Within a mean-field microkinetic model on optB88-vdW//rev-vdW-DF2 (worse than guessing on published processes), thermal ALD of HfSi on Si-terminated HfSi(210) (axes b < c < a) from Hf(N(CH3)2)3Cp, then SiH3CH3 (doses: 10 Pa for 2 s then 100 Pa for 10 s, with 5 s purges) (remark: this model missed its lab check; the model has no sink for the precursor's carbon, so any that stays limits growth; no growth of HfSi, with solid SiC favoured; that may be false, as this functional puts deposition too far uphill) is found to have a net Hf gain per ALD cycle at a substrate temperature of 400 °C of 0.00 atoms/nm² and a net Si gain per ALD cycle at a substrate temperature of 400 °C of 0.00 atoms/nm².